First-principles data

r²SCAN gives the (011) surface of Ca2GaSbO6 (space group P21/c) an E_surf of 1.55 J m⁻². r2SCAN+rVV10 predicts that GdBiBr₆(001) surface (space group C2) has an E_surf of 0.09 J m⁻². r²SCAN predicts that the (20-21) surface of Nb2Co3Ge (space group P63/mmc) has an E_surf of 2.48 J m⁻². r²SCAN gives Ga₄SiC₄ (space group P6₃mc) a modulus of rigidity (G) of 121 GPa and an E of 289 GPa. r2SCAN+D4 gives Y₃ZnC₃ (space group P4/mmm) a computed E_g of 0.00 eV. r²SCAN predicts that TaNb (space group Pm3̄m) has a modulus of rigidity (G) of 50 GPa and an E of 137 GPa. r2SCAN+rVV10 gives CdAlSbTe (space group Pmm2) a B_0 of 48 GPa. PBEsol gives Hf₅Si₄ (space group P4₁2₁2) a mass per unit volume of 10.68 g/cc, an energy relative to competing phases of 7 meV/atom and a N(E_F) of 0.54 per eV per atom. r²SCAN gives AgCuZnSnTe₄(100) surface (space group I4̄) an E_surf of 0.48 J m⁻². r2SCAN+rVV10 gives Hf₃GeO₈ (space group I4̄2m) a surface energy of the most stable facet and termination of 1.56 J m⁻². r²SCAN predicts that interstitial B in TiNiP (space group Pnma) has a B–host binding energy for a single guest atom of -2.56 eV, a volume occupied by a single inserted B atom of 7.2 Å^3 and a change in total magnetization of the cell upon insertion of one B atom of 0.00 μB. r2SCAN, from the Fermi surface predicts that Cu3Au-type Ni₃In has a ⟨ħω_p⟩ of 4.52 eV. r2SCAN with the RPA's correction gives a neutral Al vacancy in Cr3AlC2 (space group P-6m2) an Al vacancy formation energy with RPA correction of 3.00 eV. PBEsol gives Ta₅Ge₃ (space group I4/mcm) a ΔH_f of -0.42 eV atom⁻¹. HSE06 gives Li₂Cd₂W₂O₉ (space group P3̄c1) a cell volume per atom of 12.7 Å3/atom. r²SCAN gives Ni₅InAl₂ (space group Cmmm) a cell volume per atom of 12.2 Å3/atom.